Computed values

Compound & Symmetry & Functional & Result \\
\hline
InCu4La & F-43m & DFT (r2SCAN) & In 5s PDOS per atom integrated over occupied states 1.2; occupied In 5s band centre relative to the VBM -5.79 eV; In 5p PDOS per atom integrated over occupied states 2.5; occupied In 5p band centre relative to the VBM -2.42 eV \\
CuSe (copper(II) selenide) & F-43m & DFT (r2SCAN) & Cu 3d PDOS per atom integrated over occupied states 9.6; centre of gravity of the occupied Cu 3d states with respect to the Fermi energy -2.65 eV; Se 4p PDOS per atom integrated over occupied states 4.7; centre of gravity of the occupied Se 4p states with respect to the Fermi energy -3.20 eV \\
UTlCsCl6 & P-31c & r²SCAN+U & Cs 5p PDOS per atom integrated over occupied states 6.0; occupied Cs 5p band centre relative to the VBM -7.23 eV; Tl 6s PDOS per atom integrated over occupied states 2.0; occupied Tl 6s band centre relative to the VBM -3.89 eV; Tl 6p PDOS per atom integrated over occupied states 0.6; U 6d PDOS per atom integrated over occupied states 2.2 \\
FeYSi & Pnma & DFT (r2SCAN) & Y 4d PDOS per atom integrated over occupied states 2.3; centre of gravity of the occupied Y 4d states with respect to the Fermi energy -2.40 eV; Fe 3d PDOS per atom integrated over occupied states 6.7; centre of gravity of the occupied Fe 3d states with respect to the Fermi energy -2.76 eV; Si 3p PDOS per atom integrated over occupied states 3.3; centre of gravity of the occupied Si 3p states with respect to the Fermi energy -2.90 eV \\